Crystal; Space group; Theory; G [GPa]; Young's modulus of elasticity [GPa]
Be2Ga2O5; C2/c; r2SCAN meta-GGA; 104; 267